Calculated properties

formula & symmetry & theory & result & expt. \\
\hline
trigonal FrPtIO6 & P312, No. 149 & r2SCAN shifted to the HSE06 gap & refractive index at long wavelengths 1.95; electronic permittivity 3.81; refractive index at 589 nm 2.01; birefringence at long wavelengths 0.181; birefringence at 589 nm 0.213; Abbe number 22 & - \\
monoclinic BiMoO4F & P21/c, No. 14 & r2SCAN shifted to the HSE06 gap+SOC & refractive index at long wavelengths 2.16; electronic permittivity 4.67; refractive index at 589 nm 2.25; birefringence at long wavelengths 0.080; birefringence at 589 nm 0.094; Abbe number 19 & - \\
orthorhombic Na3PO4 & Pmn21, No. 31 & r2SCAN shifted to the HSE06 gap & refractive index at long wavelengths 1.48; electronic permittivity 2.18; refractive index at 589 nm 1.49; birefringence at long wavelengths 0.003; birefringence at 589 nm 0.003; Abbe number 67 & Na3PO4 (P-421c): refractive index = 1.499 (at 589 nm, middle principal value) \\
rhombohedral rubidium osmium bromide RbOsBr6 & R-3m, No. 166 & r2SCAN+rVV10 shifted to the HSE06 gap & refractive index at long wavelengths 2.48; electronic permittivity 6.16; refractive index at 589 nm 2.52; birefringence at long wavelengths 0.072; birefringence at 589 nm 0.304; onset of direct absorption at 1 per μm 1.55 eV & - \\
orthorhombic MgB2C2 & Pnnm, No. 58 & r2SCAN shifted to the HSE06 gap & refractive index at long wavelengths 2.68; electronic permittivity 7.17; refractive index at 589 nm 2.96; birefringence at long wavelengths 0.504; birefringence at 589 nm 0.719; onset of direct absorption at 1 per μm 2.64 eV & - \\
Ca2Pd(PO4)2 & C2/m & r2SCAN shifted to the HSE06 gap & refractive index at long wavelengths 1.73; electronic permittivity 3.00; refractive index at 589 nm 1.76; birefringence at long wavelengths 0.108; birefringence at 589 nm 0.124; Abbe number 39 & - \\
Sn2Ta2O7 & Fd-3m & r2SCAN shifted to the HSE06 gap & refractive index at long wavelengths 2.55; electronic permittivity 6.51; refractive index at 589 nm 2.89; onset of direct absorption at 1 per μm 2.46 eV; computed onset above band gap 0.15 eV; onset of direct absorption at 10 per μm 2.49 eV & - \\
FrMgPO4·6H2O & F-43m & r2SCAN shifted to the HSE06 gap & refractive index at long wavelengths 1.51; electronic permittivity 2.29; refractive index at 589 nm 1.52; Abbe number 79; onset of direct absorption at 1 per μm 7.58 eV; computed onset above band gap 1.29 eV & - \\
NaBiSi2O6 & C2/c & r2SCAN shifted to the HSE06 gap & refractive index at long wavelengths 1.80; electronic permittivity 3.24; refractive index at 589 nm 1.83; birefringence at long wavelengths 0.085; birefringence at 589 nm 0.092; Abbe number 40 & - \\
rhombohedral Ba3GeO5 & R3m, No. 160 & r2SCAN shifted to the HSE06 gap & refractive index at long wavelengths 1.81; electronic permittivity 3.27; refractive index at 589 nm 1.84; birefringence at long wavelengths 0.010; birefringence at 589 nm 0.010; Abbe number 38 & Ba3GeO5 (tetragonal): refractive index = 1.91 (at 589 nm, greatest principal value) \\
triclinic C13H11ClO3S & P-1, No. 2 & r2SCAN+rVV10 shifted to the HSE06 gap & refractive index at long wavelengths 1.77; electronic permittivity 3.12; refractive index at 589 nm 1.81; birefringence at long wavelengths 0.278; birefringence at 589 nm 0.307; Abbe number 24 & - \\
monoclinic C16H17N5O2 & Cc, No. 9 & r2SCAN+rVV10 shifted to the HSE06 gap & refractive index at long wavelengths 1.81; electronic permittivity 3.26; refractive index at 589 nm 1.88; birefringence at long wavelengths 0.229; birefringence at 589 nm 0.287; Abbe number 13 & - \\